Calculated properties

When Li3SF [Pm-3m] is calculated with HSE06 hybrid DFT, the calculated direct gap Eg^dir is 5.74 eV.